DFT results

## SiGe (F-43m) with Cd on 3.12% of the Ge sites (7.3×10²⁰ cm⁻³), ordered alloy, periodic array of neutral dopants, at the undoped r2SCAN lattice, no spin-orbit coupling
TASK on r²SCAN geometries results
remark: the same calculation in HSE06 missed its lab check
calculated shift in band-gap energy when the undoped host is given as many holes, balanced by a uniform negative background charge: 0.035 eV
optical mass m_opt with the acceptors replaced by host atoms and jellium at the same hole count: 0.323 m₀
unscreened ħω_p (undoped host, same hole concentration in jellium): 2.50 eV

## AlSb (space group F-43m) doped with 2.7×10²⁰ cm⁻³ Be occupying 1.56% of the Al sublattice, periodically repeated neutral impurity, at the pure host's r2SCAN+rVV10 lattice constants, SOC not included
LAK on r²SCAN geometries results
remark: the same calculation in HSE06 missed its lab check
calculated shift in band-gap energy when the undoped host is given as many holes, balanced by a uniform negative background charge: 0.007 eV
optical mass m_opt with the acceptors replaced by host atoms and jellium at the same hole count: 0.406 m₀
unscreened ħω_p (undoped host, same hole concentration in jellium): 0.953 eV